DFT results

According to DFT (PBE), the (1 0 1) surface of tetragonal Ge1 La1 Pt1 in I4<sub>1</sub>md, No. 109 has a surface energy of 1.1 J/m². According to HSE06 hybrid DFT, monoclinic As1 Ba2 N1 Zn1 in P2<sub>1</sub>/m, No. 11 has a calculated least direct gap of 1.38 eV.